Simulation summary

| Crystal | Symmetry | Functional | Result | lab value |
|---|---|---|---|---|
| YSi2 | #225 | HISS | calculated band gap 0.00 eV | YSi2 (phase not stated): band gap 0 eV (metallic, no gap) |
| ZrVCu2Ge4 | P4mm | GGA-PBEsol | bulk modulus 138 GPa | - |
| ZrV2Se6 | #162 | DFT-LDA | calculated band gap 0.00 eV | - |
| Sc2Bi2Sb2Te9 | #8 | rev-vdW-DF2 | mean electron mass 0.96 electron masses | - |